{"formula": "ZnCdSSe", "sg": "#8", "case": "+1% biaxial strain in the (001) plane, other dimensions held", "xc": "PBEsol", "remark": "without LO-TO splitting", "highest zone-center phonon [cm⁻¹]": 291}
{"formula": "La2AgGa3", "sg": "#156", "case": "at 1.5 GPa", "xc": "PBEsol", "remark": "without LO-TO splitting", "highest zone-center phonon [cm⁻¹]": 192}
{"formula": "FeCoAl2", "sg": "#225", "case": "at 5 GPa", "xc": "PBEsol", "density of states within about 0.2 eV of the Fermi level [states/eV per atom]": 0.889, "mean Fermi velocity [10⁵ m/s]": 2.972, "shear modulus (Hill average) [GPa]": 137.2, "Young's modulus (Hill average) [GPa]": 339.5, "elastic constant C11 [GPa]": 356.1, "elastic constant C12 [GPa]": 145.7}
{"formula": "K3TlIn2I6", "sg": "#8", "xc": "MS2", "remark": "doubtful: it includes the strain energy of another functional's geometry", "energy of mixing from KTlI2 and KInI2 in the R3m structure [meV/atom]": 0.002}
{"formula": "HfZr3Zn2", "sg": "P4mm", "xc": "HSE06", "formation energy [eV per atom]": -0.2}
{"formula": "Sn5GeC4", "sg": "#44", "xc": "HISS", "volume [Å³ per atom]": 18}
{"formula": "ZrOTe", "sg": "#129", "xc": "PET-OMAD-S (machine-learned potential)", "bulk modulus [GPa]": 51}
{"formula": "CsHO", "sg": "#36", "xc": "evGW0@r2SCAN", "calculated band gap [eV]": 6.5}